Sc7Y3O14 (space group Cm) | r2SCAN | net moment: 0.0 μB/atom
Ni2B (space group Cmce) | r2SCAN | density: 7.92 g/cm³ | energy above competing phases: 60 meV/atom | cohesive energy: 5.39 eV/atom | states at Fermi level: 0.26 per eV per atom; vs observed: Ni2B (I4/mcm): density = 7.9 g/cm³ (298 K)
Nb3HfO6 (space group R-3) | r2SCAN | energy of formation: -2.9 eV/atom
CrGaS3 (space group P31c) | r2SCAN+rVV10 | barrier to sliding: 0.49 meV/Å²
NbSc4Ge3(301) surface (space group I4/mcm) | LDA | surface energy: 1.8 J/m2
pyrochlore scandium pyrogermanate | r2SCAN | volume: 10 Å³/atom
LuSc3Al8 (space group R3m) | r2SCAN | spin polarisation of the current, negative for the minority spin: 0.00 % | lowest plasma frequency of any direction: 3.93 eV | highest plasma frequency of any direction: 4.04 eV | resistivity times mean free path: 14.7 10⁻¹⁶ Ω m² | resistivity times mean free path, along the best axis: 14.4 10⁻¹⁶ Ω m² | resistivity times mean free path, along the worst axis: 15.3 10⁻¹⁶ Ω m²
Bi2Pt21As6 (space group Fm-3m), spin-unpolarized | r2SCAN+rVV10 | calculated band gap: 0.0 eV